antiparallel-stacked heterobilayer of MgBr₂ atop GaSe with the stacking sequence AbbA AcB, registry given bottom first, anions in caps, strained to a shared lattice constant a / DFT-LDA (remark: not checked against measurements) / energy with respect to the AbbA BaC stacking configuration 45.00 meV per unit cell / vertical distance between the nearest atomic planes of adjacent layers 3.801 angstrom / electrostatic potential offset between vacuum plateaus (top minus bottom) 39.2 mV
AbbA AcB-stacked antiparallel bilayer of CdI₂-type ZnBr₂ on GaSe, registry given bottom first, anions in caps, strained to a shared lattice constant a / rev-vdW-DF2 (remark: not checked against measurements; sensitive to the choice of valence shells) / energy with respect to the AbbA BaC stacking configuration 57.44 meV per unit cell / vertical distance between the nearest atomic planes of adjacent layers 3.849 angstrom